Q: What does HSE06 give for Ti<sub>2</sub>Y<sub>2</sub>GeSi (P4mm, no. 99)?
A: The calculated band gap is 0.00 eV.

Task: estimate the AK13 result for Cs<sub>2</sub>Ca<sub>2</sub>SbBi (P4mm, no. 99) (remark: doubtful).
Answer: m<sub>e</sub>* 2.17 m_0